Crystal, Space group, Case, Method, Remark, ⁶³Cu quadrupole coupling constant C_Q [MHz]
ordered Hf0.5Zr0.5O2, Pc, "Hf-site Cu, polar orthorhombic phase, Hf and Zr in alternate (001) planes, charge +2, spin 3/2, about C1 symmetry, nucleus: Cu with 4 O at 1.80 to 1.87 Å, part of the defect, 2.78 Å from the atom with the most spin", r2SCAN on HSE06 geometries, "not checked against measurements; a lower, rearranged state exists", 77.8